{"formula": "zinc blende BAs", "case": "interstitial Br diffusion, +1 charge state", "xc": "RPA+ on HSE06's orbitals", "remark": "this method missed its lab check", "migration energy for three-dimensional diffusion [eV]": 1.17}
{"formula": "SnO2", "case": "Cl migration by the vacancy mechanism, rutile, on O's site, paired with a vacancy of O, charge +1", "xc": "RPA+ on r2SCAN's orbitals", "remark": "The lowest form has the vacancy as far from the guest as the definition allows, so they may repel, and be kept together only by the definition; r2SCAN's own value at that k-point differs by 0.68 eV from that with the cell's usual sampling, so the defect's levels disperse or its state differs; this method missed its lab check", "energy barrier to migration along [0 0 1] [eV]": 3.66}